[r2SCAN+rVV10] NaLiCdSiSe4 (No. 7): net moment = 0.00 μB/atom
[DFT-r2SCAN] Ti7Ni4SiB12 (No. 47): net moment = 0.00 μB/atom
[r2SCAN+U+rVV10] CrSn2O6 (P21/c) (remark: the magnetic order is undecided): net moment = 0.22 μB/atom
[DFT-r2SCAN] ThNiSn (F-43m): net moment = 0.00 μB/atom
[DFT-r2SCAN] CoFeIn2Th4As2O10 (No. 115): net moment = 0.00 μB/atom
[DFT-r2SCAN] Lu2RuO6 (No. 142): net moment = 0.00 μB/atom
[DFT-r2SCAN] YMo5 (No. 11) (remark: the magnetic order is undecided): net moment = 0.05 μB/atom
[DFT-r2SCAN] Zn3WO6 (No. 1): net moment = 0.00 μB/atom
[r2SCAN+rVV10] HfSbSiSe6 (No. 162): net moment = 0.00 μB/atom
[r2SCAN+rVV10] Ga3Bi5 (No. 160): net moment = 0.00 μB/atom
[DFT-r2SCAN] Sn3Si3Bi (No. 143): net moment = 0.00 μB/atom
[DFT-r2SCAN] Ca3O2 (Fddd): net moment = 0.00 μB/atom